DFT results

compound, space group, theory, result
Cu₂MnAlTe₄, "I4̄2m, tetragonal", r2SCAN+rVV10, average Bader volume of Cu 16.7 Å³; average Bader volume of Mn 16.6 Å³; average Bader volume of Al 8.7 Å³; average Bader volume of Te 39.8 Å³
Sr₃Pd₄Si₂, "C2/m, monoclinic", r2SCAN meta-GGA, average Bader volume of Sr 19.7 Å³; average Bader volume of Pd 27.3 Å³; average Bader volume of Si 19.6 Å³
La₂AuAlTe₅, "Cmc2₁, orthorhombic", r2SCAN+rVV10, average Bader volume of La 23.3 Å³; average Bader volume of Au 25.4 Å³; average Bader volume of Al 8.3 Å³; average Bader volume of Te 38.9 Å³
MnCoZn₂, "I4/mmm, tetragonal", r2SCAN meta-GGA, average Bader volume of Mn 11.9 Å³; average Bader volume of Co 12.8 Å³; average Bader volume of Zn 13.3 Å³
ScMn3Pt12, P4/mmm, r2SCAN meta-GGA, average Bader volume of Sc 9.0 Å³; average Bader volume of Mn 9.6 Å³; average Bader volume of Pt 17.0 Å³
InSe₂, "C2/m, monoclinic", r2SCAN+rVV10, average Bader volume of In 17.7 Å³; average Bader volume of Se 30.3 Å³
YSc₅Mg₆, "Immm, orthorhombic", r2SCAN meta-GGA, average Bader volume of Y 22.6 Å³; average Bader volume of Sc 18.5 Å³; average Bader volume of Mg 28.9 Å³
ruthenarsenite (RuAs), -, r2SCAN meta-GGA, average Bader volume of Ru 15.1 Å³; average Bader volume of As 15.3 Å³
KBa₂AcF₈, "I4̄m2, tetragonal", r2SCAN meta-GGA, average Bader volume of K 19.1 Å³; average Bader volume of Ba 24.1 Å³; average Bader volume of Ac 21.6 Å³; average Bader volume of F 16.5 Å³
CaLa₅Sn₃, "P6₃/mcm, hexagonal", r2SCAN meta-GGA, average Bader volume of Ca 17.9 Å³; average Bader volume of La 27.8 Å³; average Bader volume of Sn 44.5 Å³
Sc₂HfZn₅, "I4/mmm, tetragonal", r2SCAN meta-GGA, average Bader volume of Sc 12.1 Å³; average Bader volume of Hf 15.8 Å³; average Bader volume of Zn 19.1 Å³
CoGeOSe, "Pca2₁, orthorhombic", r2SCAN meta-GGA, average Bader volume of Co 12.8 Å³; average Bader volume of Ge 20.1 Å³; average Bader volume of O 14.3 Å³; average Bader volume of Se 27.6 Å³